First-principles data

Task: estimate the r2SCAN with a full core hole result for an O atom (neighbours Ga at 1.91 Å (which has 5 O), Zn at 2.01 Å (4 O), In at 2.17 Å (5 O), In at 2.21 Å (5 O); 2.6 Å from the defect) at an O vacancy (charge +2; the missing O was bonded to 2 In, 1 Ga and 1 Zn; nearest metals In at 2.3 Å, Zn at 2.4 Å, In at 2.5 Å, Ga at 2.8 Å and Zn at 3.3 Å) in amorphous InGaZnO4 (1 eV broadening, energy scale calibrated to ZnO's measured peak) (remark: such values missed their lab check; a learned potential made the glass).
Answer: onset of the O K-edge absorption (where the cross-section reaches 0.25 Mb) 532.39 eV, centroid of the O K-edge absorption (over 528 to 548 eV) 538.43 eV, peak energy of the O K-edge absorption (1st of 2 peaks) 535.3 eV and peak energy of the O K-edge absorption (2nd of 2 peaks) 539.1 eV